crystal  symmetry  functional  result
HfTiCl6  Fm-3m  SevenNet-l3i5 (machine-learned potential)  bulk modulus K 43 GPa
Fe<sub>5</sub>Co<sub>3</sub>B<sub>8</sub>  No. 8  WC  calculated band gap 0.00 eV
La<sub>2</sub>Y<sub>3</sub>LuO<sub>9</sub>  No. 156  HSE06@PBE  calculated band gap 5.78 eV
CsMg<sub>3</sub>CdBi<sub>3</sub>  No. 25  PBEsol  bulk modulus K 23 GPa